Computed values

We ran r2SCAN+rVV10 on C12H10Cl2N2O4Pd (P-1, #2) and found that its B/G is 1.99, its longitudinal sound velocity v_L is 3.87 km/s, its transverse acoustic velocity is 2.12 km/s, its mean sound velocity v_m is 2.37 km/s, its Debye temperature θ_D is 321 K and its theoretical minimum κ_L is 0.94 W/mK.

When YPt3Al9 (R32, #155) is calculated with r²SCAN (remark: metallic, and in good metals electrons carry most of the heat), the B/G is 1.55, the longitudinal sound velocity v_L is 5.95 km/s, the transverse acoustic velocity is 3.50 km/s, the mean sound velocity v_m is 3.88 km/s, the Debye temperature θ_D is 445 K and the theoretical minimum κ_L is 1.1 W/mK.